K2Ba9Sn3O4(001) (Cmmm, #65)
functional: r²SCAN+rVV10
surface energy per unit area: 0.64 J m-2

ZnSnSbP (Cc), (110) surface
functional: r²SCAN+rVV10
remark: may be polar
surface energy per unit area: 0.76 J m-2

Co2ScO2(BO3) (Pbam, #55), (101) surface
functional: r²SCAN
surface energy per unit area: 1.12 J m-2

GaAlSe3(010) (Cc, #9)
functional: r²SCAN+rVV10
surface energy per unit area: 0.53 J m-2

HfZrC(211) (F-43m, #216)
functional: r²SCAN
surface energy per unit area: 2.42 J m-2

InTi3N2(10-12) (P63/mmc, #194)
functional: r²SCAN
surface energy per unit area: 1.68 J m-2

CoNiSi4(100) (P4/mmm, #123), without spin polarization
functional: r²SCAN
surface energy per unit area: 1.75 J m-2

Ti3O(11-22) (P-31c, #163)
functional: r²SCAN
surface energy per unit area: 1.96 J m-2

Li3Ta8Ir8Al3Sn5(100) (Pmm2, #25)
functional: GGA-PBEsol
surface energy per unit area: 2.50 J m-2

Y2RhAs2(10-12) (P63/mmc, #194)
functional: r²SCAN
surface energy per unit area: 1.12 J m-2

Sc2Ta2W3Re2(001) (I4mm, #107)
functional: r²SCAN+rVV10
surface energy per unit area: 2.12 J m-2

LaMgPd(21-31) (P-62m, #189)
functional: r²SCAN
surface energy per unit area: 1.00 J m-2

Sr6BeTh6F30(10-10) (R-3, #148)
functional: r²SCAN+rVV10
surface energy per unit area: 0.82 J m-2

CoRuP2(10-12) (P63/mmc, #194), without spin polarization
functional: r²SCAN
remark: perhaps lowered by a distortion
surface energy per unit area: 1.06 J m-2

LuNi4Sn(311) (F-43m, #216), without spin polarization
functional: r²SCAN
surface energy per unit area: 1.76 J m-2

PaPtAl (F-43m), (100) surface
functional: r²SCAN
surface energy per unit area: 1.53 J m-2

BaSrCaTeO6(10-14) (R3, #146)
functional: r²SCAN
surface energy per unit area: 1.26 J m-2

Ga2SnO4(011) (Ama2, #40)
functional: r²SCAN
remark: may be polar
surface energy per unit area: 1.05 J m-2

ordered Ta0.5Nb0.5CuAl(001) (Amm2, #38)
functional: r²SCAN
surface energy per unit area: 2.43 J m-2

MgIn2GeN4(112) (I-42m, #121)
functional: r²SCAN
remark: may be polar
surface energy per unit area: 2.14 J m-2

Cu2HfO4 (I41/a), (103) surface
functional: r²SCAN+U
surface energy per unit area: 1.74 J m-2

ScZr2N3(10-12) (P-3m1, #164)
functional: r²SCAN
surface energy per unit area: 1.55 J m-2

TiMoN2(013) (Imm2, #44)
functional: r²SCAN
surface energy per unit area: 2.88 J m-2

Cd9Zn2InPTe11 (P3m1), (01-12) surface
functional: r²SCAN
surface energy per unit area: 0.32 J m-2